Q: What does LC-ωPBE-D3(BJ)/SMD//B3LYP-D4 give for the aqueous cleavage of the Si-O bond of Si(OH)3-OAs(OH)2 (a cluster model of arsenic-doped oxide) by water (helped by NH3) (3 further explicit waters, etchant at 1 mol/L, an alternative to the lowest path found, associative path) (remark: this method missed its lab check)?
A: The Δ‡G at 25 °C (greatest increase from the reactants or any preceding local minimum) is 67.0 kJ/mol.